We ran RPBE on a (0 0 1)-oriented TiNi15Cu14H16 surface [P4] and found that its adsorption energy of H by RPBE is 0.21 eV.

When Hf4GaSn2N2 [P63/mmc] is calculated with r2SCAN meta-GGA, the formation energy is -0.96 eV per atom.

When yttrium hexaboride [Pm-3m] is calculated with r2SCAN meta-GGA, the formation energy is -0.46 eV per atom.

We ran r2SCAN meta-GGA on LiBC [P63/mmc] and found that its calculated least direct gap is 1.61 eV.

When Ru2GaAlGe [I41/amd] is calculated with r2SCAN meta-GGA, the volume is 13.8 Å³ per atom.

When a (0001)-oriented ZrMo3N6 surface [P63/mcm] is calculated with r2SCAN meta-GGA, the surface energy is 1.32 J/m².

We ran r2SCAN meta-GGA on RhTi3V4S14 [P3] and found that its bulk modulus is 58 GPa.

We ran r2SCAN meta-GGA on MgGaGeN3 [Cm] and found that its volume is 11.6 Å³ per atom.

We ran r2SCAN meta-GGA on cesium trifluorostannate [R3m] and found that its formation energy is -2.66 eV per atom.

We ran r2SCAN+rVV10 on Cs4MgCd5Te8 [I222] and found that its formation energy is -0.93 eV per atom.

When a neutral S vacancy defect (VS) in K3Sr16Sm5SbAsS22 [Cm] (S-rich chemical potentials) is calculated with r2SCAN+rVV10, the formation energy is 5.20 eV.

We ran HSE06 hybrid DFT on BaAl2Te4 [P2/m] and found that its calculated least direct gap is 2.59 eV and its calculated band gap with spin-orbit coupling is 2.13 eV.